First-principles data

Q: What does ωB97X-D3(BJ) give for the gas-phase ligand exchange SnH2Cl2 + BH3 → SnH3Cl + BH2Cl?
A: The Sn–Cl interatomic distance for the bond that reacts in the first reactant is 2.31 Å, the Mayer bond index for the Sn-Cl bond that reacts in the first reactant is 0.98, the Hirshfeld charge of Sn in the first reactant is 0.52 e, the R_B–H (reacting bond in reactant 2) is 1.20 Å, the MBO of the reacting B–H bond in reactant 2 is 0.98 and the Hirshfeld charge on B in the second reactant is 0.18 e.

Q: What does ωB97X-D3(BJ) give for the gas-phase ligand exchange SnHCl3 + BH3 → SnH2Cl2 + BH2Cl?
A: The Sn–Cl interatomic distance for the bond that reacts in the first reactant is 2.29 Å, the Mayer bond index for the Sn-Cl bond that reacts in the first reactant is 1.01, the Hirshfeld charge of Sn in the first reactant is 0.55 e, the R_B–H (reacting bond in reactant 2) is 1.20 Å, the MBO of the reacting B–H bond in reactant 2 is 0.98 and the Hirshfeld charge on B in the second reactant is 0.18 e.

Q: What does ωB97X-D3(BJ) give for the reactant complex of the gas-phase protolysis Sn(OH)Cl + H2O → Sn(OH)2 + HCl (singlet)?
A: The r_Sn–Cl (bond cleaved in the reaction) is 2.41 Å, the Sn-Cl MBO (bond broken on reaction) is 0.85, the r_H–O (bond cleaved in the reaction) is 0.97 Å, the H-O MBO (bond broken on reaction) is 0.95, the Sn–O distance (bond formed in the reaction) is 2.41 Å and the Sn-O Mayer bond order (bond formed by the reaction) is 0.32.